Computed values

Compound & Space group & Case & Method & Remark & Result \\
\hline
Li3Zn2SbO6 & C2/m & Si on Sb's site & r2SCAN with HSE06 band edges & further charges may be stable & number of unpaired electrons in the 0 charge state 1; number of unpaired electrons in the -1 charge state 0.00 \\
Sr2ZnP2 & Cmc21 & P-on-Zn antisite, in the growth that favours it most & r2SCAN+rVV10 with HSE06 band edges & further charges may be stable & energy of defect formation with the Fermi level at the gap centre 1.66 eV \\
Ba2TiSnO6 & Fm-3m & K on Ba's site, in the growth that favours it most & r2SCAN with HSE06 band edges & further charges may be stable & formation energy (charge +1, Fermi level at VBM) 1.67 eV; formation energy (charge 0, Fermi level at VBM) 1.67 eV; formation energy (charge -1, Fermi level at VBM) 2.13 eV \\
CsMnI3 (11-20) surface & P63/mmc & terminated by half a plane of I, with CsMnI beneath, from the bulk band edges & r2SCAN+U+rVV10 & - & CBM depth below vacuum 2.73 eV \\
α-GaN & - & complex formed by an Al dopant on a Ga site and interstitial Ga & HSE & Al_Ga–Ga_i(+3) has rearranged away from the named sites & defect magnetic moment μ in the q = +3 state 0 μ_B \\
La5Pd2O12 (11-2) surface & C2/m & O-terminated, with PdO4, O and 5 La beneath & r²SCAN & - & surface energy γ 0.81 J/m² \\
V3Ir2Pt & P4/mmm & (100) surface, ending in 3 V over Ir2Pt & r²SCAN & - & workfunction 3.79 eV \\
α-Al2O3 & R-3c & complex formed by a C dopant on an Al site and a N dopant on an O site & r²SCAN & C_Al–N_O(-4) has rearranged away from the named sites; C_Al–N_O(-4) may not be converged; the host may rearrange around C_Al–N_O(-4) & (-3/-4) transition level above the valence band 6.69 eV \\
ilmenite-type MgTiO3 & - & F dopant on an O site & HSE & further charges may be stable & (+1/0) donor level above the valence band 4.21 eV; (+1/0) donor level below the conduction band 1.10 eV \\
SrAg2NiF6 (001) surface & P21/c & F-terminated, with 2 Ag beneath, from the bulk band edges & r2SCAN+U & - & ionization potential (IP) 6.51 eV \\
Ba3In2O6 & I4/mmm & interstitial O & r2SCAN with HSE06 band edges & further charges may be stable & zero-phonon line for electron capture in charge state -1 1.35 eV; relaxation energy for electron capture in charge state -1 0.76 eV; mean phonon energy of the q → q − 1 electron-capture transition with q = -1 43 meV; lower-bound Huang-Rhys factor for capture of an electron by the defect with charge -1 17.6; configuration-coordinate crossing-point barrier for electron capture by the -1 charge state 0.11 eV; Eem (radiative e⁻ capture, initial charge -1) 0.58 eV \\
Sr5Mo2N7 & P-1 & N vacancy, site 2i at 0.47 0.35 0.42 & r2SCAN with HSE06 band edges & further charges may be stable & number of unpaired electrons in the +1 charge state 0.00; number of unpaired electrons in the 0 charge state 1 \\
aragonite-type PrBO3 & - & Ge dopant on a B site & r2SCAN with HSE06 band edges & further charges may be stable; 4f levels left out & (+1/-1) transition level above the valence band 3.43 eV; (+1/-1) transition level below the conduction band 2.92 eV \\
alpha-La2WO6 & - & H at an interstitial site & r2SCAN with HSE06 band edges & - & FWHM at 300 K of the luminescence from hole capture by a centre of charge 0 0.67 eV \\
KPb2Br5 & I4/mcm & (112) surface, ending in half a plane of Br over Br, from the bulk band edges & r2SCAN+rVV10 & - & ionization potential (IP) 6.81 eV \\
Mg5CdO6 & C2/m & interstitial O & r2SCAN with HSE06 band edges & further charges may be stable & number of unpaired electrons in the 0 charge state 0.00; number of unpaired electrons in the -1 charge state 1; number of unpaired electrons in the -2 charge state 0.00 \\
LiVO2(TeO3) & P212121 & Li-on-Te antisite & HSE & - & (+1/-1) transition level above the valence band 1.68 eV; (+1/-1) transition level below the conduction band 2.34 eV; (-1/-3) transition level above the valence band 2.10 eV; (-1/-3) transition level below the conduction band 1.92 eV \\
Sc3Se2S (011) surface & Immm & terminated by half a plane of Sc, with Se beneath & r²SCAN & - & surface energy γ 0.99 J/m² \\
CaTi4O8 & P-1 & neutral Ca vacancy, Ca-rich & r2SCAN+U & - & total moment difference (final − initial) 0.0 μ_B \\
Hf2Co2Ir2GaAl (101) surface & P-4m2 & terminated by 2 Co, with GaAl beneath and, on the other side, terminated by 2 Hf, with 2 Ir beneath & r²SCAN & - & average surface energy of the two slab faces 2.30 J/m²; half the trace of the mean surface stress tensor (tensile positive) 3.1 N/m \\
tetragonal SrTiO3 & I4/mcm & N on O's site, site 4a at 0 0 0.25 & HSE & By its imaginary polar vibration the perfect crystal would distort at 0 K, and these numbers are for the undistorted form & (+3/+2) triple donor level above the valence band 1.11 eV; (+3/+2) triple donor level below the conduction band 2.28 eV \\
CuPt-ordered Ga2AsP & R3m & interstitial H & r2SCAN with HSE06 band edges & - & (+1/-1) transition level above the valence band 0.94 eV; (+1/-1) transition level below the conduction band 0.92 eV \\
BaAg2As2 (101) surface & I4/mmm & terminated by half a plane of Ba, with Ag beneath & r²SCAN & - & workfunction 2.10 eV \\
ordered Ga0.75Al0.25N & Cm & neutral Al vacancy, Al-rich & r²SCAN & - & formation energy 9.39 eV \\